Formula & Space group & Case & Functional & Remark & ³¹P HFC A_xx (principal value of smallest magnitude) [MHz] & Median-magnitude eigenvalue of A(³¹P) [MHz] & ³¹P HFC A_zz (principal value of largest magnitude) [MHz] \\
\hline
GaP & - & Si at the Ga position next to N at the P position, charge 0, spin 1/2, about Cs symmetry, nucleus: P with 4 Ga at 2.36 to 2.38 Å, 6.13 Å from the atom with the most spin, mean of 2 alike & HSE06 & probably depends on the cell's size; the isotropic part lacks core polarization & 78.4 & 80.2 & 87.1 \\
zinc-blende InP & F-43m & Na on In's site, charge -1, spin 1/2, about C3v symmetry, nucleus: P with 3 In at 2.50 to 2.51 Å and 1 Na at 2.66 Å, 4.55 Å from the atom with the most spin, mean of 3 alike & HSE06 & the isotropic part lacks core polarization & 6.07 & 6.37 & 25.1 \\
4H-SiC & - & P at the C position next to Mg at the Si position, 4H polytype, charge 0, spin 1/2, on the quasi-cubic site of C and the quasi-cubic site of Si, about Cs symmetry, nucleus: P with 3 Si at 2.13 to 2.15 Å and 1 Mg at 2.34 Å, part of the defect, 3.22 Å from the atom with the most spin & HSE06 & rough, as it's sensitive to the k-mesh; the isotropic part lacks core polarization & 42.6 & 43.9 & 87.0 \\